HISS run on near-interface Sn_Ga in an a-HfO₂/a-InGaZnO₄ stack, 2.9 Å into the a-InGaZnO₄ from interface 1 (remark: one site in one model; shallow levels aren't counted) finished: stable defect charge from VBM to CBM of amorphous InGaZnO₄ = 1 e
r2SCAN+rVV10 run on P21/c ZrO₂ with 6.25% of the cations replaced by Mg, charge-balanced by O vacancies at 3.12% site concentration, coherent with the (001) plane of the polar phase at +2% biaxial strain, in its own most stable orientation, one SQS supercell (Zr₃₀Mg₂O₆₂) finished: average effective coordination number of Mg = 5.7, average first-shell bond length of Mg = 2.115 Å, average effective coordination number of Zr = 6.5, average first-shell bond length of Zr = 2.135 Å, average effective coordination number of O = 3.4, average first-shell bond length of O = 2.136 Å
a collision-limit estimate on CCSD(T)//PBE0-D3(BJ) run on the gas-phase reaction Hf(nPr)4 → Hf(nPr)3 + nPr (remark: not checked against measurements) finished: upper bound on log10(k∞/s⁻¹) at 200 °C = -15.3, upper bound on log10(k∞/s⁻¹) at 300 °C = -9.0, upper bound on log10(k∞/s⁻¹) at 400 °C = -4.6
transition-state theory on r2SCAN+rVV10 run on Ru(0001), with a quarter layer of O in hcp hollows (2×2), reaction Ru(dmbd)(CO)3 → C9H9O3Ru* + H* (dissociative adsorption; dmbd = 2,3-dimethylbutadiene), 1.01 nm² cell (remark: this method missed its lab check on barriers; a higher saddle may lie on the way) finished: log10 of the surface reaction rate constant in s⁻¹, starting from the adsorbed state, at 100 °C = -10.1, log10 of the surface reaction rate constant in s⁻¹, starting from the adsorbed state, at 200 °C = -5.2, log10 of the surface reaction rate constant in s⁻¹, starting from the adsorbed state, at 300 °C = -2.0, log10 of the surface reaction rate constant in s⁻¹, starting from the adsorbed state, at 400 °C = 0.2
r2SCAN on HSE06 geometries run on Si, manganese-boron pair (Mnᵢ–B_Si), charge +1, spin 5/2, about C3v symmetry, nucleus: Si with 1 B at 2.18 Å, 3 Si at 2.37 to 2.48 Å and 1 Mn at 2.60 Å, 2.6 Å from the atom with the most spin, mean of 3 alike (remark: the isotropic part lacks core polarization) finished: A_iso(²⁹Si) = -2.96 MHz, anisotropic part b of the silicon-29 hyperfine interaction (where A∥ = a + 2b) = -1.72 MHz
ωB97X-D3(BJ) run on gaseous AlH2Et⁺, doublet, cation of: ethyldihydridoaluminium finished: Al–H interatomic distance (central atom to ligand) = 1.554 Å, Al–C interatomic distance (central atom to ligand) = 2.215 Å, C–Al–H angle = 106 deg, hydrogen–aluminum–hydrogen angle = 148 deg
r2SCAN+rVV10 run on GaCl3 adsorbed on hydroxylated monoclinic HfO2(-111), with 2.3 terminal OH and 2.3 bridging OH per nm², coverage 0.76 per nm², intact finished: net charge of the adsorbed species by Bader partitioning = -0.07 e, vacuum level shift upon adsorption = 0.79 eV
DD-PBE0 run on low-density amorphous InGaZnO₄ (mass density 5.24 g/cm³) containing an H_i defect, 168-atom cell, configuration 7 (remark: a learned potential made the glass; the activation energy is too high, to judge by measurements) finished: long-range migration enthalpy E_m from the ground-state site, q = +1 = 1.51 eV